Simulation summary

Compound	Space group	Theory	Result
CaSc4Pd5	P4/mmm	DFT (r2SCAN)	Vzz(Ca) -2.59 ×10²¹ V/m²; η of the EFG at Ca 0.00; Ca NQCC (absolute value) 2.55 MHz; highest ν_NQR(Ca) 0.547 MHz
SrCaRhGa	R3m	r²SCAN+rVV10	real part of the relative permittivity at 633 nm -4.2; optical dielectric constant (imaginary part, 633 nm) 10
pyrochlore Pt2In2O7	-	DFT (r2SCAN)	number of electrons in occupied 5d states per Pt atom 7.6; DOS-weighted average of E − E_VBM over occupied Pt 5d states -3.39 eV; number of electrons in occupied 5s states per In atom 0.6; DOS-weighted average of E − E_VBM over occupied In 5s states -4.98 eV; number of electrons in occupied 5p states per In atom 0.7; DOS-weighted average of E − E_VBM over occupied In 5p states -3.63 eV
BiHfSe	P3m1	r²SCAN+rVV10	width of the energy range where the principal components of Re ε differ in sign 0.39 eV; interband ε2 averaged over 800–2500 nm 20
KLiZnS2	I-4m2	DFT (r2SCAN)	energy above the hull (EAH) 0.0 meV/atom; cohesive energy 3.28 eV per atom; theoretical density 2.84 g/cm^3
Ni2RhPt	I4/mmm	DFT (r2SCAN)	V/N 12.8 Å3/atom
Sc3Ir2PdAl3	P-62m	DFT (r2SCAN)	real part of the relative permittivity at 633 nm -0.28; optical dielectric constant (imaginary part, 633 nm) 20
C2H6PONSCl2	P-1	r²SCAN+rVV10 shifted to the HSE06 gap	photon energy at which the direct absorption coefficient reaches 1 μm⁻¹ 5.34 eV; computed absorption onset relative to the band gap 0.19 eV; photon energy at which the direct absorption coefficient reaches 10 μm⁻¹ 5.38 eV; α_direct at λ = 589 nm 0.00 per μm; theoretical maximum power conversion efficiency of a 0.5 μm thick solar cell from direct absorption 0.0 %